Computed values

rock-salt TiN (Fm-3m), +2% biaxial strain in the (111) plane, other dimensions held / GFN1-xTB (tight binding) (remark: without LO-TO splitting) / highest optical phonon frequency at Γ 254 cm⁻¹
AuClRb<sub>2</sub> (#63) / TM (remark: doubtful: the gap is so narrow that the bands may be inverted) / directional harmonic mean hole mass ⟨1/m<sub>h</sub>*⟩⁻¹ 0.712 m_e
CHf<sub>2</sub>Sn (#166) / r2SCAN meta-GGA / electron-phonon resistivity at 300 K 22 micro-ohm cm
scheelite-type yttrium arsenate / DFT-LDA / formation energy from the elements -2.7 eV per atom
Cs2CoCl6 (Fm-3m) / HSE06 hybrid DFT (remark: doubtful: the run may have ended in a false, metastable or unconverged electronic or spin state) / electronic DOS in a window of about ±0.4 eV centered on the Fermi energy 0.657 states/eV per atom / degree of spin polarisation around E<sub>F</sub> -72.00 % / maximum atom-resolved spin moment 0.145 μ_B
Al<sub>3</sub>RhSc<sub>3</sub>Sn<sub>2</sub> (#189) / DFT (PBEsol) (remark: without LO-TO splitting) / highest optical phonon frequency at Γ 366 cm⁻¹
AuPSr<sub>2</sub> (#225) / SOGGA11 / softest optical mode frequency at q = 0 (negative if unstable) 64.18 cm⁻¹ / optical anisotropy Δn (n<sub>e</sub> − n<sub>o</sub>) 0.000
Al<sub>5</sub>As<sub>6</sub>In<sub>2</sub>P (#160) / DFT-LDA / atomic volume 23 Å³ per atom
As<sub>2</sub>Ga<sub>6</sub>N<sub>3</sub>P (#157) / SG4 / formation energy from the elements -0.1 eV per atom
LuN<sub>2</sub>Nb (#194) / HISS / effective mass of electrons 0.31 m_e
mercurous iodide (#67) / optB88-vdW / electronic DOS in a window of about ±0.2 eV centered on the Fermi energy 0.956 states/eV per atom / average Fermi velocity 2.743 10⁵ m/s
MgInAlO4 (R3m) / PET-MAD-S 1.6+D3(BJ) (machine-learned potential) / c<sub>44</sub> 77.53 GPa / VRH Poisson's ratio 0.316 / polycrystalline P-wave velocity 7.420 km s⁻¹ / transverse acoustic velocity v<sub>T</sub> in polycrystalline form 3.848 km s⁻¹ / θ<sub>D</sub>^el 576.1 K
chromium tetraphosphide (#71) / DFT (PBEsol) / magnetization M 0.3 Bohr magnetons per atom
MgIr2Ga (P4/mmm), +1.5% biaxial strain in the (100) plane / r2SCAN meta-GGA / c lattice constant 3.105 Å / density 13.88 g/cm^3 / mean NN distance 2.627 Å / shortest Mg nearest-neighbour distance 2.627 Å / longest Mg–neighbour distance in the first coordination sphere 2.672 Å / out-of-plane strain normal to (100) -1.110 %
AuBaZn<sub>2</sub> (#166) / r2SCAN meta-GGA / electronic DOS in a window of about ±0.2 eV centered on the Fermi energy 0.640 states/eV per atom / average Fermi velocity 5.354 10⁵ m/s
AgCa<sub>10</sub>Cu (#139), (110)-plane biaxial strain: +1.2% / HISS / atomic volume 39 Å³ per atom